Computed values

According to PBEsol, cubic WMo15 in #221 (remark: without LO-TO splitting) has an ω_max(Γ) of 268 cm^-1.
At the PET-OMAD-S (machine-learned potential) level, TaTcIrAl in P42/mmc (remark: without LO-TO splitting) shows an ω_max(Γ) of 342 cm^-1.
According to GFN1-xTB (tight binding), tetragonal Ir8Co in #139 (remark: without LO-TO splitting) has an ω_max(Γ) of 150 cm^-1.
At the rVV10 level, CH3F2NOS in P-1 (at 1 GPa) (remark: without LO-TO splitting) shows an ω_max(Γ) of 3080 cm^-1.
At the MACE-MPA-0 (machine-learned potential) level, tetragonal Sc2FeZn4Ge2 in #139 (remark: without LO-TO splitting) shows an ω_max(Γ) of 248 cm^-1.
At the PET-OMat-S (machine-learned potential) level, orthorhombic InGa4N2As3 in #44 (remark: without LO-TO splitting) shows an ω_max(Γ) of 464 cm^-1.
According to rVV10, orthorhombic C2H3P in #36 (remark: without LO-TO splitting) has an ω_max(Γ) of 2956 cm^-1.
At the MACE-MPA-0+D3(BJ) (machine-learned potential) level, triclinic AlSbSSe3 in #1 (remark: doubtful: it relaxed to a cell whose proportions differ from the given one's by over 8%; without LO-TO splitting) shows an ω_max(Γ) of 400 cm^-1.
At the PET-OMat-S (machine-learned potential) level, monoclinic V6CSe2 in #12 (remark: without LO-TO splitting) shows an ω_max(Γ) of 687 cm^-1.
According to MACE-MPA-0 (machine-learned potential), monoclinic InAlO2 in #8 (remark: without LO-TO splitting) has an ω_max(Γ) of 844 cm^-1.
According to PET-OMAD-S (machine-learned potential), rhombohedral K2CdSnCl6 in #146 (remark: without LO-TO splitting) has an ω_max(Γ) of 248 cm^-1.
At the PET-OMAD-S+D3(BJ) (machine-learned potential) level, BeCd3TeS3 in Amm2 (remark: without LO-TO splitting) shows an ω_max(Γ) of 536 cm^-1.